Simulation summary

Q: What does r²SCAN give for Sn3HfO8 (#65)?
A: The heat of formation is -2.33 eV/atom.

Q: What does strained cells' stresses (r²SCAN) give for thorium(IV) phosphide (Th3P4) (#220) (temperature: 600, bands: hse06, carriers: electrons, doping: 19)?
A: The longitudinal elastic constant cl (input to AMSET) is 191 GPa.

Task: estimate the PBEsol result for Sn2Nb5Sc (#115).
Answer: volume 18.7 Å³/atom

Task: estimate the r²SCANh result for BiInO3 (Pnma).
Answer: calculated smallest direct band-gap energy Eg,dir 3.85 eV, calculated band gap in the presence of spin-orbit coupling 3.42 eV and mass density 9.07 g cm⁻³